Ir3Rh2 in I4/mmm, #139, Va_Ir^{0} (next to 4 Ir and 8 Rh), calculated in a cell of 25 atoms | r2SCAN | mean outward shift of the defect site's first shell of neighbours -0.017 Å | largest shift of a host atom 0.029 Å
AuAg4In7 in Amm2, #38, Va_Ag^{0}, calculated in a cell of 24 atoms | r2SCAN | mean outward shift of the defect site's first shell of neighbours -0.082 Å | largest shift of a host atom 0.239 Å
Y2Sc5InN8 in P4/mmm, #123, Va_N^{0} (next to 2 In, 2 Sc and 2 Y), calculated in a cell of 32 atoms | r2SCAN | mean outward shift of the defect site's first shell of neighbours 0.037 Å | largest shift of a host atom 0.125 Å
Ag6Al5 in Cm, #8, Va_Al^{0} (next to 4 Ag and 8 Al), calculated in a cell of 33 atoms | r2SCAN | mean outward shift of the defect site's first shell of neighbours -0.027 Å | largest shift of a host atom 0.097 Å
MgCr6P4 in P-6m2, #187, Va_P^{0} (6-fold site), calculated in a cell of 33 atoms | PBEsol (remark: doubtful) | mean outward shift of the defect site's first shell of neighbours 0.007 Å | largest shift of a host atom 0.138 Å
Sc6PtBi2 in P31m, #157, Va_Bi^{0}, calculated in a cell of 27 atoms | r2SCAN | mean outward shift of the defect site's first shell of neighbours 0.026 Å | largest shift of a host atom 0.238 Å
Mo4Cr in I4/m, #87, Mo_Cr^{0}, calculated in a cell of 25 atoms | r2SCAN | mean outward shift of the defect site's first shell of neighbours 0.027 Å | largest shift of a host atom 0.028 Å
cubic double perovskite Ba2LuBiO6, Va_O^{0}, calculated in a cell of 30 atoms | r2SCAN | mean outward shift of the defect site's first shell of neighbours 0.045 Å | largest shift of a host atom 0.387 Å
Ru3PdAl4 in Pmmm, #47, Va_Al^{0} (next to 6 Al, 2 Pd and 6 Ru), calculated in a cell of 32 atoms | r2SCAN | mean outward shift of the defect site's first shell of neighbours -0.022 Å | largest shift of a host atom 0.097 Å
ScVF6 in Fm-3m, #225, Sc_V^{0}, calculated in a cell of 32 atoms | r2SCAN | mean outward shift of the defect site's first shell of neighbours 0.045 Å | largest shift of a host atom 0.045 Å
Bi2AsSe in R-3m, #166, As_Bi^{0}, calculated in a cell of 28 atoms | r2SCAN | mean outward shift of the defect site's first shell of neighbours -0.056 Å | largest shift of a host atom 0.292 Å
MgNi2O4 in Cmcm, neutral Ni vacancy, 42-atom cell | r2SCAN | mean outward shift of the defect site's first shell of neighbours 0.150 Å | largest shift of a host atom 0.264 Å
CoGeTe in Pbca, #61, Te_Ge^{0}, calculated in a cell of 24 atoms | r2SCAN | mean outward shift of the defect site's first shell of neighbours 0.072 Å | largest shift of a host atom 0.142 Å
CaIrSn in P31m, #157, Va_Sn^{0}, calculated in a cell of 27 atoms | r2SCAN | mean outward shift of the defect site's first shell of neighbours -0.004 Å | largest shift of a host atom 0.259 Å
Sc2Zn2Sn in P4/mbm, #127, Va_Sc^{0}, calculated in a cell of 30 atoms | r2SCAN | mean outward shift of the defect site's first shell of neighbours -0.014 Å | largest shift of a host atom 0.087 Å
In7AlP4As4 in Cmm2, #35, In_As^{0} (next to 1 Al and 3 In), calculated in a cell of 32 atoms | r2SCAN | mean outward shift of the defect site's first shell of neighbours 0.141 Å | largest shift of a host atom 0.263 Å
CaMgAl4 in F-43m, #216, Al_Mg^{0}, calculated in a cell of 48 atoms | r2SCAN | mean outward shift of the defect site's first shell of neighbours -0.018 Å | largest shift of a host atom 0.031 Å
Ge4SeTe3 in Cm, neutral Se vacancy, 32-atom cell | PBEsol | mean outward shift of the defect site's first shell of neighbours -0.182 Å | largest shift of a host atom 0.684 Å
Zr4GaSb in P4/mcc, #124, Va_Ga^{0}, calculated in a cell of 24 atoms | r2SCAN | mean outward shift of the defect site's first shell of neighbours -0.005 Å | largest shift of a host atom 0.076 Å
Ga2BP3 in P3m1, #156, Va_Ga^{0} (site 4 of 4), calculated in a cell of 48 atoms | r2SCAN | mean outward shift of the defect site's first shell of neighbours -0.125 Å | largest shift of a host atom 0.192 Å
IrCuAl2 in Cmme, neutral Cu-on-Al antisite (14-fold site), 32-atom cell | r2SCAN | mean outward shift of the defect site's first shell of neighbours -0.007 Å | largest shift of a host atom 0.073 Å
Pt2Au13 in P-1, #2, Va_Au^{0} (site 6 of 7), calculated in a cell of 30 atoms | r2SCAN | mean outward shift of the defect site's first shell of neighbours -0.058 Å | largest shift of a host atom 0.128 Å
ScGa3Al2N6 in P-4m2, #115, Ga_Sc^{0}, calculated in a cell of 48 atoms | HSE06 | mean outward shift of the defect site's first shell of neighbours -0.089 Å | largest shift of a host atom 0.090 Å
HgZnSe2 in Pmn21, #31, Va_Zn^{0}, calculated in a cell of 32 atoms | PBEsol | mean outward shift of the defect site's first shell of neighbours -0.151 Å | largest shift of a host atom 0.276 Å